DFT results

Q: What does r²SCAN give for N substituting for O (4-fold site) in LiMnVO4 [Cmcm] (12.5% N) (remark: not the ground state)?
A: The total spin magnetic moment of the cell is 9 μ_B and the largest local spin magnetic moment μ<sub>spin</sub> is 3.647 μ_B.

Task: estimate the PBEsol result for a sheet of Ge2SeS (remark: doubtful: it includes the strain energy of another functional's geometry).
Answer: ΔE<sub>f</sub> -0.2 eV per atom

Q: What does PBEsol give for the (100) surface of NbAsP [C2/m] (8.0 Å film)?
A: The work function is 4.6 eV.

Q: What does PBEsol give for VSnO4 [Cmmm]?
A: The average DOS within approximately ±0.2 eV of the Fermi level is 0.339 states/eV per atom, the spin polarization near E<sub>F</sub> is 99.99 % and the largest local spin magnetic moment μ<sub>spin</sub> is 0.796 μ_B.

Task: estimate the PBE result for the (100) CaNiZnP<sub>2</sub> surface [I-4m2] (3.9 Å thin film).
Answer: average DOS within approximately ±0.2 eV of the Fermi level 0.696 states/eV per atom

Q: What does PBEsol give for the (100) surface of FeCoTe2 [Imm2] (9.8 Å film)?
A: The magnetic moment is 0.4 μB/atom.

Q: What does SevenNet-l3i5 (machine-learned potential) give for WMoGeSi<sub>3</sub> [Amm2]?
A: The bulk modulus B<sub>0</sub> is 214 GPa.

Task: estimate the SCAN result for RbSrAu<sub>10</sub> [P6/mmm] (remark: doubtful).
Answer: average DOS within approximately ±0.4 eV of the Fermi level 0.317 states/eV per atom

Task: estimate the PBEsol result for the (001) Ga<sub>2</sub>Al<sub>2</sub>GeO<sub>8</sub> surface [C2/m] (15.2 Å thin film).
Answer: ionization potential (IP) 6.8 eV

Task: estimate the PBE result for the (100) Ni<sub>2</sub>GeSi surface [P2<sub>1</sub>] (4.5 Å thin film) (remark: doubtful: it includes the strain energy of another functional's geometry).
Answer: surface energy per unit area 0.5 J/m^2

Q: What does revPBE give for a neutral vacant O site (VO) (site 4 of 5) in In<sub>2</sub>GeSiO<sub>7</sub> [Cm] (33 atoms per supercell, pure elements as reference) (remark: doubtful: it includes the strain energy of another functional's geometry)?
A: The ΔE<sub>f</sub> is 4.7 eV.

Q: What does LDA give for Hf2ZrS6 [R-3]?
A: The computed VBM–CBM gap is 0.6 eV.

Task: estimate the HSE06@PBE result for the (010) PbZrS<sub>3</sub> surface [Pnma] (5.6 Å thin film).
Answer: computed VBM–CBM gap 2.6 eV

Task: estimate the PBEsol result for the (10-10) Ga<sub>3</sub>Sc<sub>2</sub>AlN<sub>6</sub> surface [P31m] (4.9 Å thin film).
Answer: ionization potential (IP) 4.3 eV

Task: estimate the LDA result for the (100) Mg<sub>4</sub>ZnO<sub>5</sub> surface [C2/m] (17.2 Å thin film).
Answer: ionization potential (IP) 4.6 eV

Task: estimate the PBEsol result for SnGe<sub>3</sub>O<sub>8</sub> [C2].
Answer: ΔE<sub>f</sub> -1.6 eV per atom

Q: What does PBE give for HfZr<sub>2</sub>MoC<sub>4</sub> [Cm]?
A: The minimum nearest-neighbour distance is 2.240 Å.

Task: estimate the PW91 result for the (110) SrMgScCd surface [P4mm] (10.4 Å thin film) (remark: doubtful: it includes the strain energy of another functional's geometry).
Answer: surface energy per unit area 0.6 J/m^2

Task: estimate the PBEsol result for rhombohedral CdSnO<sub>3</sub>.
Answer: atomic volume 13 A^3/atom

Task: estimate the LDA result for a sheet of beta-MgCl2 [P-3m1] (3 layers).
Answer: hole effective mass m<sub>h</sub>* harmonically averaged over directions 4.934 m0

Q: What does PET-MAD-S 1.6+D3(BJ) (machine-learned potential) give for Pb<sub>3</sub>SnI<sub>8</sub> [P2/m]?
A: The lowest zone-center optical phonon frequency (negative if imaginary) is 20.21 cm-1.

Task: estimate the PBEsol result for Ga3AsSb2 [P3m1] (remark: doubtful).
Answer: average DOS within approximately ±0.4 eV of the Fermi level 0.046 states/eV per atom

Q: What does revTPSS give for Ta<sub>2</sub>MoSiN<sub>2</sub> [Amm2]?
A: The average DOS within approximately ±0.4 eV of the Fermi level is 0.357 states/eV per atom.

Task: estimate the revPBE result for the (110) surface of NiSi2 [Fm-3m] (9.6 Å film) (remark: doubtful: it includes the strain energy of another functional's geometry).
Answer: surface energy per unit area 1.1 J/m^2

Q: What does EAM (force field) give for MgAl2 [P-3m1]?
A: The atomic volume is 18 A^3/atom.

Task: estimate the r²SCAN+rVV10 result for a Ge-on-Bi substitution (GeBi) (next to 2 S and 4 Te) in Bi<sub>4</sub>Sb<sub>2</sub>STe<sub>8</sub> [P-1] (substitution level 1/8).
Answer: cell length a 4.274 Å, cell parameter along the b axis 10.66 Å, cell parameter along the c axis 11.30 Å, avg. dopant–NN distance (6 neighbors) 3.038 Å and change in cell volume per atom -1.894 %

Task: estimate the r²SCAN result for Sc<sub>4</sub>YN<sub>5</sub> [C2/m].
Answer: cell length a 10.75 Å, cell parameter along the b axis 3.240 Å, cell parameter along the c axis 7.952 Å and conventional unit cell angle β 119.5 deg

Task: estimate the SevenNet-l3i5 (machine-learned potential) result for a Se-on-P substitution (SeP) in Al<sub>4</sub>PAs<sub>3</sub> [R3m] (substitution level 1/4).
Answer: substitutional energy -0.1 eV

Task: estimate the LDA result for the (100) surface of ZrO2 [Pca21] (7.9 Å film).
Answer: ionization potential (IP) 7.6 eV

Task: estimate the PBE result for the (110) PtPdAuIn surface [Pmm2] (7.1 Å thin film).
Answer: mean distance to the closest neighbouring atom 2.795 Å, vertical distance between the film's topmost and bottommost nuclei 5.169 Å and minimum nearest-neighbour distance 2.742 Å

Task: estimate the r²SCAN result for the (100) surface of Ni2InSb [Pmn21] (7.7 Å film).
Answer: work function 4.6 eV

Task: estimate the PBE result for a neutral vacant Os site (VOs) in FeSi-type OsSi [P2<sub>1</sub>3] (32-atom supercell).
Answer: avg. 1NN radial relaxation around the defect (+ outward, − inward) -0.188 Å and largest displacement of a host atom 0.212 Å